Computed values

crystal	symmetry	system	theory	remark	result
Mo-site-doped 2H-MoTe₂ (P63/mmc) with an atomic ratio Ti/(Mo + Ti) of 4.17% (5.4×10²⁰ cm⁻³)	-	bulk, supercell with neutral dopants, fixed undoped r2SCAN+rVV10 lattice, Wyckoff site symmetry mm2, spin-orbit coupling omitted	TASK on r2SCAN+rVV10 geometries	not checked against measurements; another form is close in energy, and other methods may prefer it	share of the conduction band edge on Ti 1.3 %; spin splitting of the conduction band edge (minority minus majority) 0.077 eV
a-In-Zn-O (cation ratio In:Zn = 1:3)	-	Zn atom (neighbours O at 1.90, 2.01 and 2.05 Å; H at 1.62 Å; nearest metal Zn at 2.97 Å; 1.62 Å from the defect) at an O vacancy holding one H (charge -1; as H on metal; the missing O was bonded to 2 In and 1 Zn; nearest metals Zn at 1.9 Å, In at 2.1 Å, In at 2.2 Å, Zn at 2.6 Å and Zn at 2.9 Å)	DFT-r2SCAN	not checked against measurements; a learned potential made the glass; it may ionize in a larger cell; metals trap two of the electrons, and in HSE06 such forms are almost never as stable as charge +1; without the cell's charged background, about 0.2 eV higher per unit of positive charge; with the core hole its sign may differ	initial-state Zn 1s binding-energy shift (relative to its element's mean in the defect-free film) 0.37 eV; initial-state Zn 1s binding-energy shift (relative to the same atom without the defect) 0.80 eV
α-Al2O3	R-3c	Na on Al's site, charge -1, spin 1/2, about C1 symmetry, nucleus: Al with 6 O at 1.78 to 2.03 Å, 1.96 Å from the atom with the most spin	DFT-HSE06	the sign means little, as η is near 1	quadrupole coupling eQVzz/h of ²⁷Al 4.42 MHz; field-gradient asymmetry η 0.93
gaseous GeEtCl2	-	name: dichloro(ethyl)germanium	binary-encounter-Bethe (BEB) theory on G0W0 levels//ωB97X-D3(BJ)	not checked against measurements	total electron-impact ionization cross section at 70 eV 16.4 Å²; total electron-impact ionization cross section at 100 eV 15.6 Å²; total electron-impact ionization cross section at 200 eV 11.9 Å²; total electron-impact ionization cross section at 500 eV 6.76 Å²; total electron-impact ionization cross section at 1000 eV 4.04 Å²
hydroxylated m-HfO₂(1̄11) with 2.3 terminal and 2.3 bridging OH groups per nm²	-	band of the Hf-N stretch of NH bonded to C and Hf (mixed with the skeletal bend at CH bonded to two C; bend of NH bonded to C and Hf; the higher in wavenumber of 2 such; one mode per cell) at the reacting site after the step OH* + aniline → NHPh* + H2O, lateral cell size 1.3 nm²	r2SCAN+rVV10	such values missed their lab check in r2SCAN+rVV10; the product may have lower forms	harmonic wavenumber 597 cm-1; harmonic wavenumber with D in place of H 557 cm-1
amorphous oxide with a metal composition of In:Ga:Zn = 3:1:2	-	O atom (of those within 4 Å) whose 1s level changes most at an O vacancy (charge +2)	DFT-r2SCAN	such values missed their lab check; a learned potential made the glass; some sites aren't minima in HSE06; some sites include a lasting rearrangement of the glass	size of the quadrupole coupling C_Q of ¹⁷O (mean over 29 sites) 3.49 MHz; size of the quadrupole coupling C_Q of ¹⁷O (lowest of 29 sites) 1.07 MHz; size of the quadrupole coupling C_Q of ¹⁷O (highest of 29 sites) 6.18 MHz; scatter (1σ) of the size of the quadrupole coupling C_Q of ¹⁷O (over 29 sites) 1.23 MHz; size of the quadrupole coupling C_Q of ¹⁷O (mean over the 6 sites where it's bonded to 2 In, 1 Ga and 1 Zn) 3.27 MHz; size of the quadrupole coupling C_Q of ¹⁷O (mean over the 5 sites where it's bonded to 2 In and 2 Zn) 2.35 MHz
α-cristobalite SiO₂(101) surface with 4.9 NH₂/nm²	-	band of the symmetric N-H stretch of weakly hydrogen-bonded NH2 bonded to Hf and Si (one mode per cell) at the reacting site after the step N-H* + HfCl4 → N-HfCl3* + HCl, lateral cell size 1.6 nm²	DFT-PBEsol	not checked against measurements; one of several forms of this termination; the product may have lower forms	infrared intensity (per cell, field normal to the surface) 0.6 km/mol
regular C-C bond with an added F atom near the SiO₂/polar-face 4H-SiC interface (model 4)	-	depth 1.1 Å in the 4H-SiC, SiO₂ on Si-face (0001), interface 1	DFT-r2SCAN	one site in one model; a metastable level in HSE06; the passivant doesn't stay bonded at the defect; the defect moves or rebonds away from this site; its depth differs with its charge; the same calculation in HSE06 missed its lab check	transition level above valence band of 4H-SiC (0/-1) 0.51 eV
interstitial Cl in amorphous In-Ga oxide (In:Ga = 1:2)	-	mean over sites	HSE06 + transition-state theory with r2SCAN prefactors	a learned potential made the glass; not checked against measurements; a lower hop is often missed; one hop doesn't show how mobile it is	log10 of the lowest-barrier hop's rate per second (charge -1, Cl moves to another place, at 100 °C) -6.7; log10 of the lowest-barrier hop's rate per second (charge -1, Cl moves to another place, at 250 °C) -1.1; log10 of the lowest-barrier hop's rate per second (charge -1, Cl moves to another place, at 400 °C) 2.1
excess nitrogen atom in a-Ta₇₅Si₂₅	-	no ZPVE, mean of per-cell values	RPBE on rescaled r2SCAN geometries	not checked against measurements; the glass itself settled at a site, which makes this unsure; a most stable site has a host atom moved to another place, and a lower one may have been missed; a learned potential made the glass	solution energy at the most stable site (per atom, from N2 gas) -2.39 eV
third transition state in the aqueous cleavage of the Si-O bond of Si(OH)3-OB(OH)3⁻ (a cluster model of borosilicate glass) by HF with H3PO4	-	3 further explicit waters, etchant at 1 mol/L, its parts already together, associative path; at this point: Si-O breaks	B3LYP-D4/C-PCM	-	Si-O distance (bond to the leaving group) 2.303 Å; magnitude of the imaginary frequency 106 cm-1
CH₂CH₂N(CH₂)CH₂* → CH₂CHN(CH₂)CH₂* + H* on the Al-terminated Ni₂Al₃(101̄1) surface	-	-	harmonic transition-state theory on optB88-vdW//rev-vdW-DF2	the same calculation in rev-vdW-DF2 missed its lab check on barriers	log10 of the forward rate constant in s⁻¹ (200 °C) 3.7; log10 of the forward rate constant in s⁻¹ (300 °C) 5.4; log10 of the forward rate constant in s⁻¹ (400 °C) 6.6; log10 of the backward rate constant in s⁻¹ (300 °C, per site at unit coverages) 4.7
a-InGaZnO₄ cooled at a rate of 270 × 10¹² K/s	-	O atom (neighbours Ga at 1.85 Å (which has 2 O), Ga at 1.92 Å (5 O), In at 2.16 Å (6 O); 2.54 Å from the defect) at an O vacancy with one H 2.7 Å away (charge -1; as H on metal; the missing O was bonded to 1 In, 1 Ga and 1 Zn; the metals nearest to the vacant site are In at 1.3 Å, Ga at 1.6 Å, Zn at 2.7 Å, In at 3.1 Å and Ga at 3.4 Å)	DFT-r2SCAN	such values missed their lab check; a learned potential made the glass; metals trap two of the electrons, and in HSE06 such forms are almost never as stable as charge +1; the sign means little, as η is near 1	quadrupole coupling C_Q of ¹⁷O 4.34 MHz; field-gradient asymmetry η 0.91
amorphous Si3N4 with 4.3 NH2 and 4.3 NH per nm²	-	those unreacted N-H bonds that were held in place (7 per cell) around the step N-H* + Hf(NMe2)4 → N-Hf(NMe2)3* + HNMe2, 1.2 nm² cell	finite-field PBEsol	not checked against measurements; one small patch, and a learned potential made the glass; the product may have lower forms; each bond is taken as a local mode	summed infrared intensity of their stretches (after the step, field normal to the surface) 23 km/mol
NiSi2	Fm-3m	Y on Ni's site	DFT-r2SCAN	-	Bader charge of Y 1.39 e; magnetic moment of Y 0 μB; relaxation volume 22.8 Å³; shortest Y-Si distance 2.59 Å; shortest Y-Ni distance 3.14 Å
single Zn atom adsorbed at an A-type, square-microfaceted step of Rh(111)	-	-	transition-state theory on PBEsol	the same calculation in r2SCAN+rVV10 missed its lab check on barriers	rate per path of hopping along the step's foot (25 °C) 39000 s⁻¹; rate per path of hopping along the step's foot (100 °C) 1.6e+06 s⁻¹; rate per path of hopping along the step's foot (250 °C) 1.1e+08 s⁻¹; rate per path of hopping along the step's foot (400 °C) 1.2e+09 s⁻¹
a-In-Zn-O (cation ratio In:Zn = 1:1)	-	Zn atom (bonded to 4 O; 2.85 Å from the defect) at an O vacancy holding two H (charge +2; as one H on metal and a hydroxyl; the missing O was bonded to 3 In and 1 Zn; nearest metals Zn at 1.8 Å, In at 2.2 Å, In at 2.3 Å, In at 2.8 Å and In at 3.0 Å)	LAK on r2SCAN geometries	such values missed their lab check; a learned potential made the glass	quadrupole coupling C_Q of ⁶⁷Zn 11.4 MHz
zinc-blende AlAs	F4̄3m, No. 216	vacancy–Si complex (VAs–SiAl), lowest-energy configuration for each charge state	DFT-HSE06	not checked against measurements	change in formation energy at a hydrostatic volume change of -1.5% (charge -1, Fermi level at the valence band top) -209 meV; change in formation energy at a hydrostatic volume change of +1.5% (charge -1, Fermi level at the valence band top) 179 meV; change in formation energy at +2% biaxial strain in the (001) plane in the most favourable orientation (charge -1, Fermi level at the valence band top) 22 meV; change in formation energy at -1% strain under uniaxial stress along [110] in the most favourable orientation (charge -1, Fermi level at the valence band top) -214 meV; change in formation energy at +1% strain under uniaxial stress along [110] in the most favourable orientation (charge -1, Fermi level at the valence band top) -42 meV
θ-TaN(0001), with a full layer of NH in the places of the next N	-	band of the N-H stretch of NH bonded to three Ta (12 modes per cell), lateral cell size 0.9 nm²	r2SCAN+rVV10	such values missed their lab check in r2SCAN+rVV10; an idealized termination	harmonic wavenumber (intensity-weighted mean) 3507 cm-1; anharmonic wavenumber (Morse estimate) 3335 cm-1; harmonic wavenumber with D in place of H 2567 cm-1
NiSi₂(111)/TiN(111) coincidence interface with Si and Ti terminations respectively, Sb on a Si site	-	0.88 nm² of interface per solute atom, surface cell ratio 7:12, relative rotation 10.9°, residual TiN strain -2.8% / -2.8%	DFT-r2SCAN	not checked against measurements; an idealized interface, with no sites tried inside the TiN; the conductor would break within itself first	free-surface segregation energy from a substitutional site in bulk NiSi2 (negative if bound) (solute on the TiN fracture surface) -3.37 eV
amorphous Ga-Zn oxide (Ga:Zn = 2:1)	-	O atom (bonded to 2 Ga and 1 Zn; 2.87 Å from the defect) at interstitial H (charge +1; as a hydroxyl; nearest metals Ga at 2.4 Å, Ga at 2.5 Å, Zn at 2.5 Å, Ga at 2.6 Å and Ga at 3.4 Å)	DFT-r2SCAN	such values missed their lab check; a learned potential made the glass; includes a lasting rearrangement of the glass	quadrupole coupling C_Q of ¹⁷O 5.75 MHz; field-gradient asymmetry η 0.62
ionization of [Ge(C₂H₃O₂)(C₂H₄O₂)(OH)₃] in water to its conjugate base [Ge(C₂H₃O₂)₂(OH)₃]⁻ and H⁺	-	ligand, in any protonation state: acetate	r2SCAN-D4/SMD//B3LYP-D4 with 12 explicit outer waters	the same calculation in ωB97M-V/SMD missed its lab check; the method's mean absolute error on like measurements is 2.6 log units	pKa at 25 °C -0.3
Si₃H₈ adsorbed on Si-terminated IrSi(011) (axes b < a < c) precovered with 8.9 Cl per nm²	-	simulation cell of 1.57 nm² in the surface plane	r2SCAN+rVV10//rev-vdW-DF2	the same calculation in rev-vdW-DF2 missed its lab check on clean surfaces	adsorption energy (negative if bound) -0.36 eV
Mn replacing Si at the (114)[11̄0] STGB in C11b MoSi₂	-	Si substitutional site, 2.6 Å off the boundary plane, 1 solute/0.81 nm²	DFT-r2SCAN	not checked against measurements	segregation energy from a substitutional site in bulk MoSi2 (negative if bound) -0.41 eV